Q: What does r²SCAN give for Sc2Mg2Ru (I4/mmm)?
A: The bulk modulus B is 65 GPa.

Task: estimate the r2SCAN+rVV10 result for Ca3Sb2 (Pnma).
Answer: bulk modulus B 39 GPa